First-principles data

DFT-PBEsol gives Mg4SSe3 in Pm, #6 (-1.2% uniaxial strain along [001]) a calculated smallest direct gap of 2.677 eV.